First-principles data

- LaTe in Fm-3m, lattice fixed to that of YTe: PBE electronic density of states near the Fermi level (within about 0.2 eV) 0.594 states/eV per atom, average Fermi velocity 7.332 10⁵ m/s, isotropic shear modulus μ (Hill approximation) 27.86 GPa, Hill-averaged Young's modulus 76.70 GPa, stiffness matrix element C11 265.4 GPa, stiffness matrix element C12 22.33 GPa